BaCsP in P4/nmm by WC (remark: doubtful: it includes the strain energy of another functional's geometry) -> E_form -0.70 eV per atom